Calculated properties

the reaction Al(CH2CHCH2)(N(CH3)2)2* → Al(CH2CHCH2)(N(CH3)2)* + N(CH3)2* on Al/Co-terminated CoAl(110) was studied in RPBE//rev-vdW-DF2 (remark: the program warned about an electronic state), where its activation energy (E$_a$) relative to the adsorbed reactant state equals 0.48 eV. Within optB88-vdW//rev-vdW-DF2, the reaction Si(CH3)(N(CH3)2)* → SiN(CH3)2* + CH3* on Mo(110) (remark: the same calculation in rev-vdW-DF2 missed its lab check) is found to have an activation energy (E$_a$) relative to the adsorbed reactant state of 1.02 eV. the dissociation step *cyclo[C(CH$_2$CH$_3$)(SiI)CHCHCHCH] → *C5H4Et + *SiI on RuSi(110) (CsCl prototype, Ru/Si-terminated) was studied in rev-vdW-DF2 (remark: this method missed its lab check), where its activation energy (E$_a$) relative to the adsorbed reactant state equals 0.66 eV. Within optB88-vdW//rev-vdW-DF2, SiH$_2$OC(CH$_3$)(CHC(CH$_3$)(O))* → SiH$_2$* + acac* on Ni(111) (acac: acetylacetonate) (remark: the same calculation in rev-vdW-DF2 missed its lab check; the saddle has no imaginary mode on a rigid slab) is found to have an activation energy (E$_a$) relative to the adsorbed reactant state of 0.62 eV. the reaction SiH2* → SiH* + H* on Si-terminated PtSi(011) (axes b < a < c) was studied in optB88-vdW//rev-vdW-DF2 (remark: the same calculation in rev-vdW-DF2 missed its lab check), where its activation energy (E$_a$) relative to the adsorbed reactant state equals 0.68 eV. Within r2SCAN+rVV10//rev-vdW-DF2, dissociative splitting of B2(ads) to 2 B(ads) over Si-terminated TaSi$_2$ (10$\bar{1}$2) (remark: the same calculation in rev-vdW-DF2 missed its lab check; the surface itself rearranges; a lower path, on which other bonds change too, may exist) is found to have an activation energy (E$_a$) relative to the adsorbed reactant state of 0.99 eV. the decomposition step of surface-bound cyclic C(CH$_2$CH$_3$)(SiI$_3$)CHCHCHCH to cyclic C(CH$_2$CH$_3$)(SiI$_2$)CHCHCHCH plus adsorbed I on Ni/Si-terminated NiSi(111) was studied in r2SCAN+rVV10//rev-vdW-DF2 (remark: the same calculation in rev-vdW-DF2 missed its lab check; the barrier may be too low, as DFT didn't follow the whole path), where its activation energy (E$_a$) relative to the adsorbed reactant state equals 0.73 eV and its E$_{TS}$ relative to the gas-phase reactant equals -1.42 eV. Within r2SCAN+rVV10//rev-vdW-DF2, the reaction Ir(acac)* → Ir* + acac* on Ir(211) (acac: acetylacetonate) (remark: the same calculation in rev-vdW-DF2 missed its lab check; the saddle is mainly another motion than the bond's breaking) is found to have an activation energy (E$_a$) relative to the adsorbed reactant state of 0.69 eV. Within RPBE//rev-vdW-DF2, the decomposition of chemisorbed or physisorbed Ti(NH$_2$)Br$_2$ to surface-bound Ti(NH$_2$)Br and Br on N/Ti-terminated TiN(100) is found to have an activation energy (E$_a$) relative to the adsorbed reactant state of 0.70 eV. Within RPBE//rev-vdW-DF2, the reaction AlH(Cp)* → Al(Cp)* + H* on Al-terminated Al3Ta(110) (remark: the saddle is mainly another motion than the bond's breaking; the top lies below the separated reactants or products) is found to have an activation energy (E$_a$) relative to the adsorbed reactant state of 0.34 eV. C$_2$H$_2$* → CHC* + H* on Co(0001) was studied in rev-vdW-DF2 (remark: this method missed its lab check), where its activation energy (E$_a$) relative to the adsorbed reactant state equals 0.93 eV and its E$_{TS}$ relative to the gas-phase reactant equals -2.00 eV. the decomposition of chemisorbed or physisorbed CH$_3$O to surface-bound CH$_3$ and O on Al/Rh-terminated RhAl(110) was studied in r2SCAN+rVV10//rev-vdW-DF2 (remark: the same calculation in rev-vdW-DF2 missed its lab check), where its activation energy (E$_a$) relative to the adsorbed reactant state equals 1.36 eV. Within rev-vdW-DF2, the reaction CH3C* → CH2C* + H* on Al/Ni-terminated NiAl(110) (remark: this method missed its lab check) is found to have an activation energy (E$_a$) relative to the adsorbed reactant state of 0.85 eV. the SiHF$_3$(a) → SiF$_3$(a) + H(a) step on the C49-TiSi$_2$(021) slab terminated by Si (bulk cell with a < c < b) was studied in RPBE//rev-vdW-DF2 (remark: the saddle is mainly another motion than the bond's breaking), where its activation energy (E$_a$) relative to the adsorbed reactant state equals 0.50 eV and its E$_{TS}$ relative to the gas-phase reactant equals 0.56 eV. Within rev-vdW-DF2, cleavage of hydrogen from surface-bound CH$_3$C(O)CHC(CH)O, with CH$_3$C(O)CHC(C)O and H both staying adsorbed, on CoSi$_2$(111) terminated by silicon (remark: this method missed its lab check; the surface itself rearranges) is found to have an activation energy (E$_a$) relative to the adsorbed reactant state of 0.94 eV. cleavage of hydrogen from surface-bound HCN, with CN and H both staying adsorbed, on Mo$_5$Si$_3$(110) terminated by silicon was studied in RPBE//rev-vdW-DF2 (remark: a much lower path may exist), where its activation energy (E$_a$) relative to the adsorbed reactant state equals 0.87 eV and its E$_{TS}$ relative to the gas-phase reactant equals 0.01 eV.